DFT results

uncoated wurtzite-phase ZnO (10-10), ordered monolayer of the amine C6H7N (R-NH2 → RNH2*, R = phenyl), Γ = 2.39 molecules nm⁻², 2/cell
functional: r2SCAN+rVV10 on rev-vdW-DF2 geometries
remark: this kind of calculation missed its lab check; such changes were mostly too negative
Φ_coated − Φ_uncoated (step in E_vac at zero band bending): -1.56 eV

the aqueous cleavage of the Zn-O bond of Zn(OH)(H2O)2-OSn(OH)3 (a cluster model of an oxide of In, Ga, Zn or Sn, such as IGZO or ITO) by HF with H3O⁺, 3 further explicit waters, etchant at 1 mol/L, its parts already together, a path on which the metal first binds the new group
functional: B3LYP-D4/C-PCM
remark: this method missed its lab check; the metal has fewer neighbors than in many solids, so may react far more easily than its film; the metal may hold too few waters; ωB97M-V's barriers on metals are below measured ones; forms with a further bridge, which can be much lower, were left out
rise in G at 25 °C evaluated between the same two points as the ωB97M-V barrier: 29.0 kJ/mol

amorphous InGaO_x (In/Ga = 1/5), Ga atom (bonded to 4 O; 3.92 Å from the defect) at an O vacancy with one H 2.9 Å away (charge -1; as H on metal; the missing O was bonded to 4 Ga; the metals nearest to the vacant site are Ga at 1.4 Å, Ga at 1.5 Å, Ga at 2.4 Å, Ga at 3.5 Å and Ga at 3.8 Å)
functional: r2SCAN
remark: not checked against measurements; a learned potential made the glass; metals trap two of the electrons, and in HSE06 such forms are almost never as stable as charge +1; without the cell's charged background, about 0.2 eV higher per unit of positive charge; with the core hole its sign may differ
initial-state ΔBE(Ga 1s) vs. the Ga mean in the defect-free film: 0.46 eV
initial-state Ga 1s core-level binding energy shift relative to the same atom in the defect-free structure: -0.01 eV

single HF molecule on freestanding single-layer h-BN with a 13-atom pore of the three rings around one B, its 9 edge atoms each terminated by one H, physically adsorbed
functional: r2SCAN+rVV10
maximum displacement magnitude u_max among sheet atoms: 0.32 Å
total magnetization: 0.00 μB